Computed values

uncovered (110) face of molybdenum, surface Mo atom (bonded to 10 Mo, and to O of the adsorbate; 0.1 Å above the adsorbate-free surface's top heavy atom; one of 3 alike) beside intact adsorbed Si(nPr)(OMe)3, surface concentration Γ = 0.65 nm⁻² / r2SCAN ΔSCF on r2SCAN+rVV10 geometries (remark: its lab check passed, but had no case like this; at best metastable, as a reacted form is lower) / BE(Mo 3d5/2) relative to the Fermi edge with single-line experimental calibration: 227.80 eV / E_B(Mo 3d5/2) − E_B(substrate Mo 3d5/2): -0.10 eV / initial-state term of ΔE_B(Mo 3d5/2) relative to the substrate line: 0.06 eV / final-state (screening) contribution to the Mo 3d5/2 binding energy shift from the substrate line: -0.16 eV
uncovered (110) face of niobium, Mo atom (in Cl4Mo; bonded to 4 Cl, and to 4 Nb of the surface) of the adsorbed product of the step MoCl5 → MoCl4* + Cl*, surface concentration Γ = 0.81 nm⁻² / r2SCAN ΔSCF on r2SCAN+rVV10 geometries (remark: its lab check passed, but had no case like this; its calibration, in a metal, may not carry over; the product may have lower forms; less sure for a transition metal in a compound) / BE(Mo 3d5/2) relative to the Fermi edge with single-line experimental calibration: 227.41 eV